crystal & symmetry & system & method & remark & result & measured \\
\hline
MoMgSe$_4$ & C2/c & -3% equibiaxial strain in (010) & LDA & - & density of states within about 0.4 eV of the Fermi level 0.372 states/eV per atom; energy relative to the unstrained cell 11.25 meV/atom; mean in-plane stress, positive in tension -2.429 GPa & - \\
yuanjiangite (SnAu) & - & uniaxial [0001] strain of +1% & HSE12 & - & density of states within about 0.2 eV of the Fermi level 0.311 states/eV per atom; mean Fermi velocity 11.93 10⁵ m/s; energy relative to the unstrained cell 0.813 meV/atom; uniaxial stress, positive in tension 1.257 GPa & - \\
CoSi (cobalt monosilicide) & Pnma & - & r2SCAN & - & density of states within about 0.4 eV of the Fermi level 0.468 states/eV per atom & - \\
FeNbO4 & F222 & - & r2SCAN & - & largest spin moment on one atom 3.946 μB & - \\
NiTaGe & P-62m & - & optPBE-vdW & - & density of states within about 0.2 eV of the Fermi level 0.789 states/eV per atom & - \\
cadmium silicon diphosphide chalcopyrite & - & - & r2SCAN & - & lowest optical phonon at the zone centre (negative if imaginary) 69.37 cm⁻¹; mean electronic relative permittivity 9.607; long-wavelength refractive index (mean over directions) 3.099 & refractive index = 3.414 (at 632.8 nm, in the basal plane, 300 K) \\
Pd$_2$PtTi & P4/mmm & - & PET-OMAD-S (machine-learned potential) & - & bulk modulus 202 GPa & - \\
CoRhMo$_2$ & Pmmm & +3.6% strain along the [001] axis, no transverse cell relaxation & r2SCAN & without LO-TO splitting & top optical phonon 203 cm⁻¹ & - \\